DFT (r2SCAN) gives LiCaNi2Ge2 (Pmn21) a volume of 16 Å3/atom.
DFT (r2SCAN) gives AlMoB MAB phase a ρ of 6.41 g/cm³, a signed distance to the hull of all other phases (positive above) of -44 meV per atom, a cohesive energy of 5.62 eV atom⁻¹ and a D(EF) of 0.22 per eV per atom. Experimentally, AlMoB (Cmcm) has a density of 6.373 g/cm³.